Calculated properties

| Crystal | Symmetry | Method | Result | lab value |
|---|---|---|---|---|
| Gd3Al5O12 (gadolinium aluminum oxide) | P-3m1 | HSE | calculated minimum direct band gap 5.36 eV; density 5.84 g/cm^3; ΔE vs. competing phases 252 meV atom⁻¹ | Gd3Al5O12 (garnet, Ia-3d): optical gap 5.87 eV (UV/vis absorption), density 5.97 g/cm³ (theoretical (X-ray) density) |
| Mg2Rh2O5 (magnesium rhodium oxide) | Cmcm | r²SCAN | calculated minimum direct band gap 1.64 eV | - |
| CoSbO3 | P-3 | r2SCAN+U+rVV10 | calculated minimum direct band gap 1.98 eV | - |
| ZnGe2P2 | P1 | r2SCAN+rVV10 | calculated minimum direct band gap 1.11 eV | - |
| BiAlRuTe5 (bismuth aluminum ruthenium telluride) | Pmn21 | r2SCAN+rVV10 | calculated minimum direct band gap 0.43 eV | - |
| CdCoS2 (cadmium cobalt sulfide) | R3m | HSE | calculated minimum direct band gap 2.78 eV | - |
| Li4SbN3 | Ibca | HSE | calculated minimum direct band gap 2.93 eV | - |
| MgOs2O6 | P42/mnm | HSE | calculated minimum direct band gap 1.55 eV; density 8.61 g/cm^3; ΔE vs. competing phases -95 meV atom⁻¹ | - |
| BaLaNbO5 (barium lanthanum niobium oxide) | P1 | r²SCAN | calculated minimum direct band gap 2.79 eV | - |
| PbHg2F6 (lead mercury fluoride) | Cmce | HSE | calculated minimum direct band gap 2.75 eV | - |
| FeSc4Br4F | P42/nnm | r2SCAN+U | calculated minimum direct band gap 0.36 eV | - |
| Zr2Sb2O7 | Cc | HSE | calculated minimum direct band gap 4.13 eV; calculated band gap including spin-orbit coupling 4.02 eV | - |
| La2MgSiO6 | R-3 | HSE | calculated minimum direct band gap 5.62 eV | - |
| Al2W3N6 (aluminum tungsten nitride) | Cm | r²SCAN | calculated minimum direct band gap 1.43 eV | - |
| KBiScRuO6 | R3 | HSE | calculated minimum direct band gap 2.31 eV; density 6.25 g/cm^3 | - |
| MgAl2SiN4 | Pmn21 | HSE | calculated minimum direct band gap 5.80 eV | - |